| compound | space group | system | functional | remark | spin-spin dipolar zero-field splitting parameter D [MHz] | magnitude of the transverse zero-field splitting from dipolar spin-spin coupling alone [MHz] |
|---|---|---|---|---|---|---|
| 4H-carborundum | - | C-site Be, 4H, +1 charge state, spin-3/2, quasi-cubic (k) C site, C3v point symmetry | r²SCAN on HSE06 geometries | such values missed their lab check; this charge is never the stable one; not corrected for spin contamination; values under 150 MHz may be the supercell's | -101 | 0.00 |
| 2H-aluminium nitride | - | Al-site Na, charge state +2, S = 1, approximately C_3v symmetry | DD-PBE0 on HSE06 geometries | such values missed their lab check; the ground state is unsure; may be spin-contaminated; not corrected for spin contamination | 4847 | 0.00 |
| rutile SnO2 | P42/mnm | N on O's site next to N on O's site, charge +2, spin 1, about C1 symmetry | HSE | such values missed their lab check; not corrected for spin contamination | 17432 | 287 |